Within PBEsol + non-self-consistent spin-orbit coupling on rescaled r²SCAN geometries, a freestanding 1.14-nm-thick (110)-oriented thin film of WSi₂ in #139 (5 layers of atoms, upper face decorated with ordered hydrogen adatoms (5.6 nm⁻²), J ∥ [1-10], T = 300 K) (remark: not checked against measurements) is found to have a ballistic conductance per width of 5.88 G₀/nm, a ballistic conductance per cross-sectional area of 0.402 ×10¹⁵ S/m², a ratio to the bulk's ballistic conductance per area of 3.04, a ratio to the bulk's conductivity (at the same constant relaxation time) of 1.63 and a ratio to the clean film's ballistic conductance (along the same crystal direction) of 0.940.
A freestanding 2.99-nm-thick (111)-oriented thin film of HfN in #225 (23-atomic-layer slab, Hf termination on both surfaces, 300 K, current ∥ [10-1]) was studied in PBEsol on rescaled r²SCAN geometries (remark: not checked against measurements; a slightly lower magnetic state may exist), where its ballistic conductance per width equals 28.8 G₀/nm, its ballistic conductance per cross-sectional area equals 0.750 ×10¹⁵ S/m², its ratio to the bulk's ballistic conductance per area equals 0.641 and its ratio to the bulk's conductivity (at the same constant relaxation time) equals 0.352.
Within DFT (r2SCAN), a freestanding 2.06-nm-thick (0001)-oriented thin film of Al₃Pd₂ in #164 ([11-20] transport at 300 K, 20 atomic layers, two Al-terminated surfaces with an as-cut outer Al–Pd interlayer distance of 1.02 Å) (remark: not checked against measurements) is found to have a ballistic conductance per width (Fermi level shifted by -0.2 eV) of 14.2 G₀/nm, a ballistic conductance per width (Fermi level shifted by -0.1 eV) of 13.6 G₀/nm, a ballistic conductance per width (Fermi level shifted by +0.1 eV) of 13.5 G₀/nm and a ballistic conductance per width (Fermi level shifted by +0.2 eV) of 13.6 G₀/nm.
A freestanding 0.7-nm-thick (112)-oriented thin film of HfAl₃ in #139 (D0₂₂ (tI8) phase, 3-atomic-layer film, temperature 300 K, current flowing along [1-10]) was studied in RPBE on rescaled r²SCAN geometries (remark: not checked against measurements), where its ballistic conductance per width (Fermi level shifted by -0.2 eV) equals 4.57 G₀/nm, its ballistic conductance per width (Fermi level shifted by -0.1 eV) equals 4.72 G₀/nm, its ballistic conductance per width (Fermi level shifted by +0.1 eV) equals 4.16 G₀/nm and its ballistic conductance per width (Fermi level shifted by +0.2 eV) equals 3.68 G₀/nm.
Within PBEsol on rescaled r²SCAN geometries, a freestanding 2.98-nm-thick (001)-oriented thin film of TiSi₂ in #70 (a shortest and c longest, 14 atomic planes, 5.1 ordered F adatoms per nm² on the top side, I ∥ [100] at 300 K) (remark: not checked against measurements) is found to have a ballistic conductance per width (Fermi level shifted by -0.2 eV) of 23.8 G₀/nm, a ballistic conductance per width (Fermi level shifted by -0.1 eV) of 22.5 G₀/nm, a ballistic conductance per width (Fermi level shifted by +0.1 eV) of 18.9 G₀/nm and a ballistic conductance per width (Fermi level shifted by +0.2 eV) of 18.6 G₀/nm.
A freestanding 2.99-nm-thick (0001)-oriented thin film of Ru in #194 (14 layers of atoms, upper face decorated with ordered hydrogen adatoms (7.9 nm⁻²), J ∥ [1-100], T = 300 K) was studied in DFT (r2SCAN) (remark: not checked against measurements), where its ballistic conductance per width equals 54.3 G₀/nm, its ballistic conductance per cross-sectional area equals 1.41 ×10¹⁵ S/m², its ratio to the bulk's ballistic conductance per area equals 1.00, its ratio to the bulk's conductivity (at the same constant relaxation time) equals 0.833 and its ratio to the clean film's ballistic conductance (along the same crystal direction) equals 0.956.
A freestanding 2.96-nm-thick (111)-oriented thin film of Ta in #229 (31-monolayer film, J ∥ [1-21], 300 K) was studied in DFT (r2SCAN) (remark: not checked against measurements; magnetic here, unlike the bulk, perhaps spuriously; functionals differ widely on its moments), where its ballistic conductance per width (Fermi level shifted by -0.2 eV) equals 33.9 G₀/nm, its ballistic conductance per width (Fermi level shifted by -0.1 eV) equals 30.3 G₀/nm, its ballistic conductance per width (Fermi level shifted by +0.1 eV) equals 27.8 G₀/nm and its ballistic conductance per width (Fermi level shifted by +0.2 eV) equals 25.1 G₀/nm.
Within RPBE on rescaled r²SCAN geometries, a freestanding 1.83-nm-thick (100)-oriented thin film of ScAl₂ in #227 (N = 19 layers, Al-terminated both sides, T = 300 K, current along the better-conducting in-plane <110> axis) (remark: not checked against measurements) is found to have a ballistic conductance per width (Fermi level shifted by -0.2 eV) of 9.46 G₀/nm, a ballistic conductance per width (Fermi level shifted by -0.1 eV) of 9.20 G₀/nm, a ballistic conductance per width (Fermi level shifted by +0.1 eV) of 8.07 G₀/nm and a ballistic conductance per width (Fermi level shifted by +0.2 eV) of 7.90 G₀/nm.
Within PBEsol on rescaled r²SCAN geometries, a free-standing 0.46 nm thick (100) film of Nb3Al in Pm-3n (3 atomic layers, both faces Al/Nb-terminated, 300 K, current along the more conductive in-plane <100> axis) (remark: not checked against measurements; functionals differ widely on its moments) is found to have a ballistic conductance per width (Fermi level shifted by -0.2 eV) of 3.43 G₀/nm, a ballistic conductance per width (Fermi level shifted by -0.1 eV) of 4.10 G₀/nm, a ballistic conductance per width (Fermi level shifted by +0.1 eV) of 4.92 G₀/nm and a ballistic conductance per width (Fermi level shifted by +0.2 eV) of 4.85 G₀/nm.
Within PBEsol on rescaled r²SCAN geometries, a freestanding 0.55-nm-thick (001)-oriented thin film of HfSi₂ in #63 (3-monolayer film, J ∥ [1-10], 300 K) (remark: not checked against measurements) is found to have a ballistic conductance per width of 4.14 G₀/nm, a ballistic conductance per cross-sectional area of 0.591 ×10¹⁵ S/m², a ratio to the bulk's ballistic conductance per area of 2.29 and a ratio to the bulk's conductivity (at the same constant relaxation time) of 2.87.
Within RPBE on rescaled r²SCAN geometries, a free-standing 0.42 nm thick (01-12) film of Pt2Al3 in P-3m1 (6 atomic layers, 300 K, current along [01-1-1]) (remark: not checked against measurements) is found to have a ballistic conductance per width of 2.66 G₀/nm, a ballistic conductance per cross-sectional area of 0.482 ×10¹⁵ S/m², a ratio to the bulk's ballistic conductance per area of 1.11 and a ratio to the bulk's conductivity (at the same constant relaxation time) of 0.601.
A freestanding 2.12-nm-thick (001)-oriented thin film of Al₃Os₂ in #139 ([010] transport at 300 K, 15 atomic layers, two Al-terminated surfaces with an as-cut outer Al–Os interlayer distance of 1.26 Å) was studied in DFT (r2SCAN) (remark: not checked against measurements), where its ballistic conductance per width (Fermi level shifted by -0.2 eV) equals 18.3 G₀/nm, its ballistic conductance per width (Fermi level shifted by -0.1 eV) equals 15.8 G₀/nm, its ballistic conductance per width (Fermi level shifted by +0.1 eV) equals 12.8 G₀/nm and its ballistic conductance per width (Fermi level shifted by +0.2 eV) equals 11.9 G₀/nm.
Within RPBE on rescaled r²SCAN geometries, a freestanding 2.23-nm-thick (0001)-oriented thin film of Re in #194 (10-monolayer film, J ∥ [11-20], 300 K) (remark: not checked against measurements) is found to have a ballistic conductance per width (Fermi level shifted by -0.2 eV) of 38.1 G₀/nm, a ballistic conductance per width (Fermi level shifted by -0.1 eV) of 33.6 G₀/nm, a ballistic conductance per width (Fermi level shifted by +0.1 eV) of 28.4 G₀/nm and a ballistic conductance per width (Fermi level shifted by +0.2 eV) of 27.4 G₀/nm.
A freestanding 0.49-nm-thick (100)-oriented thin film of Ni₂Si in #62 (12 atomic planes, both surfaces truncated at the Ni plane 0.63 Å above the next Ni plane, current in the [001] direction at 300 K) was studied in RPBE on rescaled r²SCAN geometries (remark: not checked against measurements), where its ballistic conductance per width equals 4.49 G₀/nm, its ballistic conductance per cross-sectional area equals 0.692 ×10¹⁵ S/m², its ratio to the bulk's ballistic conductance per area equals 1.17 and its ratio to the bulk's conductivity (at the same constant relaxation time) equals 0.864.
Within RPBE on rescaled r²SCAN geometries, a freestanding 0.65-nm-thick (11-20)-oriented thin film of MoP in #187 (4 layers of atoms, upper face decorated with ordered fluorine adatoms (5.6 nm⁻²), J ∥ [1-100], T = 300 K) (remark: not checked against measurements; very sensitive to the Fermi level) is found to have a ballistic conductance per width of 1.34 G₀/nm, a ballistic conductance per cross-sectional area of 0.160 ×10¹⁵ S/m², a ratio to the bulk's ballistic conductance per area of 0.268, a ratio to the bulk's conductivity (at the same constant relaxation time) of 0.0621 and a ratio to the clean film's ballistic conductance (along the same crystal direction) of 0.442.
A freestanding 1.84-nm-thick (001)-oriented thin film of PdSi in #62 ([100] transport at 300 K, 24 atomic layers, two Si-terminated surfaces with an as-cut outer Si–Pd interlayer distance of 0.73 Å) was studied in PBEsol on rescaled r²SCAN geometries (remark: not checked against measurements), where its ballistic conductance per width equals 10.2 G₀/nm, its ballistic conductance per cross-sectional area equals 0.433 ×10¹⁵ S/m², its ratio to the bulk's ballistic conductance per area equals 0.716 and its ratio to the bulk's conductivity (at the same constant relaxation time) equals 0.575.